Simulation summary

hydroxylated β-Ga2O3(010), with 5.8 terminal OH and 5.8 bridging OH per nm², surface Ga atom (bonded to 5 O, and to O of the adsorbate; 1.8 Å below the adsorbate-free surface's top heavy atom) beside the adsorbed product of the step O-GaEt2* + H2O → O-GaEt(OH)* + C2H6 (earlier: GaEt3 binds at O-H and loses Et as C2H6), coverage 0.73 per nm²; HSE06 ΔSCF on r2SCAN+rVV10 geometries (remark: its lab check passed, but had no case like this; its calibration, in a metal, may not carry over; the product may have lower forms); core-level Ga 2p3/2 binding energy (from the vacuum level of the adsorbate-free surface, calibrated to one measured line): 1122.46 eV